Within DFT-PBEsol, Co (Fm-3m) (in tension along [110], other stresses relaxed) (remark: not checked against measurements; in PBEsol an instability sets in before the peak) is found to have an engineering tensile strain at peak stress of 8.6 %. Within DFT-r2SCAN, HfC (hafnium carbide) (Fm-3m) (tensile loading in the [100] direction, uniaxial stress state) (remark: not checked against measurements; in r2SCAN an instability sets in before the peak) is found to have an engineering tensile strain at peak stress of 20 %.